Calculated properties

Compound, Space group, Case, Functional, Result
CoGdPbSi2, Aem2, -, DFT-r2SCAN, net moment 1.4 μB/atom
Ca3LaSe4, Cmmm, on the lattice of Sr3LaSe4, DFT-r2SCAN, mean distance to the nearest neighbour 3.097 Å; mean distance from the Ca site to its 6 nearest neighbours 3.101 Å
Al6GaN8Sc, P3m1, "+3.6% [0001] uniaxial strain, lateral dimensions fixed", HSE06+BSE, binding energy of the lowest direct exciton 0.608 eV; energy of the lowest bright exciton 3.588 eV; reflectance at 589 nm 15.18 %; refractive index at 589 nm 2.277
PRhSm, I41md, -, DFT-PBEsol, density 8.311 g/cm³; mean distance to the nearest neighbour 2.566 Å; lattice constant a 4.041 Å; lattice constant c 13.91 Å; mean distance from the Sm site to its 12 nearest neighbours 3.081 Å